Computed values

Within PBEsol on rescaled r²SCAN geometries, a freestanding [110]-oriented nanowire, 1.28 nm in diameter, of W (Im-3m, #229) (36 atoms per unit cell) is found to have a maximum atomic magnetic moment of 0.05 μ_B, a lowest signed atom-resolved magnetic moment (positive along the largest moment) of -0.01 μ_B and a Σμ_i over all atoms in the 36-atom cell of 0.34 μ_B.
Within PBEsol on rescaled r²SCAN geometries, a free-standing 0.44 nm diameter [111] nanowire of RuAl (Pm-3m) (6 atoms per repeat, as Al3Ru3) is found to have a maximum atomic magnetic moment of 0.63 μ_B, a lowest signed atom-resolved magnetic moment (positive along the largest moment) of -0.02 μ_B and a Σμ_i over all atoms in the 6-atom cell of 1.83 μ_B.
A freestanding [110]-oriented nanowire, 0.42 nm in diameter, of CoSi (P213, #198) (8-atom Co4Si4 repeat unit) was studied in r²SCAN (remark: partly reconstructed from the ideal cut; magnetic here, unlike the bulk, perhaps spuriously), where its maximum atomic magnetic moment equals 1.69 μ_B, its lowest signed atom-resolved magnetic moment (positive along the largest moment) equals -0.03 μ_B and its Σμ_i over all atoms in the 8-atom cell equals 5.93 μ_B.
Within RPBE on rescaled PBEsol geometries, a freestanding 1.39 nm (0001) film of Co (P63/mmc, #194) (7-atomic-layer-thick film) is found to have a maximum atomic magnetic moment of 1.76 μ_B, a lowest signed atom-resolved magnetic moment (positive along the largest moment) of 1.66 μ_B and a Σμ_i over all atoms in the 7-atom cell of 11.88 μ_B.
Within GGA-PBEsol, a freestanding [111]-oriented nanowire, 0.73 nm in diameter, of Pt (Fm-3m, #225) (19 atoms per unit cell) is found to have a maximum atomic magnetic moment of 0.53 μ_B, a lowest signed atom-resolved magnetic moment (positive along the largest moment) of 0.08 μ_B and a Σμ_i over all atoms in the 19-atom cell of 2.87 μ_B.
A freestanding 0.62 nm (111) film of Cu (Fm-3m, #225) (3 atomic layers thick, top surface covered by an ordered chlorine overlayer at 9 atoms nm⁻²) was studied in PBEsol on rescaled r²SCAN geometries, where its maximum atomic magnetic moment equals 0.00 μ_B.
A freestanding [0001]-oriented nanowire, 1.24 nm in diameter, of Os (P63/mmc, #194) (37 atoms per unit cell) was studied in PBEsol on rescaled r²SCAN geometries (remark: functionals differ widely on its moments), where its maximum atomic magnetic moment equals 0.27 μ_B, its lowest signed atom-resolved magnetic moment (positive along the largest moment) equals -0.19 μ_B and its Σμ_i over all atoms in the 37-atom cell equals 0.96 μ_B.
Within r²SCAN, a freestanding [110]-oriented nanowire, 0.81 nm in diameter, of Rh (Fm-3m, #225) (10 atoms per unit cell) (remark: magnetic here, unlike the bulk, perhaps spuriously; functionals differ widely on its moments; a lower magnetic state may have been missed) is found to have a maximum atomic magnetic moment of 1.08 μ_B, a lowest signed atom-resolved magnetic moment (positive along the largest moment) of 0.76 μ_B and a Σμ_i over all atoms in the 10-atom cell of 8.98 μ_B.
Within r²SCAN, a freestanding [10-10]-oriented nanowire, 0.61 nm in diameter, of Ru (P63/mmc, #194) (10 atoms per unit cell) (remark: magnetic here, unlike the bulk, perhaps spuriously; functionals differ widely on its moments) is found to have a maximum atomic magnetic moment of 1.09 μ_B, a lowest signed atom-resolved magnetic moment (positive along the largest moment) of -0.29 μ_B and a Σμ_i over all atoms in the 10-atom cell of 5.66 μ_B.
Within PBEsol on rescaled r²SCAN geometries, a freestanding [10-10]-oriented nanowire, 1.2 nm in diameter, of MoP (P-6m2, #187) (44-atom Mo22P22 repeat unit) (remark: functionals differ widely on its moments) is found to have a maximum atomic magnetic moment of 0.33 μ_B, a lowest signed atom-resolved magnetic moment (positive along the largest moment) of -0.09 μ_B and a Σμ_i over all atoms in the 44-atom cell of 0.89 μ_B.
Within r²SCAN, brittle cleavage along a (111) sheet of Pb solutes occupying Si lattice sites in Si (Fd-3m, #227) (lead sheet concentration 1.95/nm², equivalent to 1 in every 4 primitive planar cells, neutral supercell, split at an interlayer distance of 2.36 Å) is found to have a largest local moment μ_max for a cleavage gap opened by 1.4 Å without relaxation of 0.10 μ_B, a largest local moment μ_max for a cleavage gap opened by 2.2 Å without relaxation of 0.24 μ_B and a largest site magnetic moment with the two halves moved rigidly far apart of 0.26 μ_B.
Within r²SCAN, a freestanding [110]-oriented nanowire, 0.41 nm in diameter, of TaP (I41md, #109) (4-atom Ta2P2 repeat unit) (remark: magnetic here, unlike the bulk, perhaps spuriously) is found to have a maximum atomic magnetic moment of 0.70 μ_B, a lowest signed atom-resolved magnetic moment (positive along the largest moment) of -0.70 μ_B and a Σμ_i over all atoms in the 4-atom cell of 0.00 μ_B.
A freestanding 0.16 nm (100) film of Mo (Im-3m, #229) (1-atom-thick layer) was studied in RPBE on rescaled r²SCAN geometries (remark: the relaxation wasn't fully converged), where its maximum atomic magnetic moment equals 2.93 μ_B and its Σμ_i over all atoms in the 1-atom cell equals 2.93 μ_B.
Within GGA-PBEsol, a freestanding 0.42 nm (100) film of CoAl (Pm-3m, #221) (3 atomic planes, top and bottom surfaces terminated by aluminum) is found to have a maximum atomic magnetic moment of 0.50 μ_B, a lowest signed atom-resolved magnetic moment (positive along the largest moment) of 0.01 μ_B and a Σμ_i over all atoms in the 3-atom cell of 0.52 μ_B.
A freestanding 1.15 nm (111) film of Ta (Im-3m, #229) (12-atomic-layer-thick film) was studied in PBEsol on rescaled r²SCAN geometries (remark: functionals differ widely on its moments), where its maximum atomic magnetic moment equals 0.00 μ_B.
Within PBEsol on rescaled r²SCAN geometries, a freestanding 1.76 nm (11-20) film of TaN (P-6m2, #187) (12-atomic-layer-thick film) is found to have a maximum atomic magnetic moment of 0.25 μ_B, a lowest signed atom-resolved magnetic moment (positive along the largest moment) of 0.00 μ_B and a Σμ_i over all atoms in the 24-atom cell of 0.64 μ_B.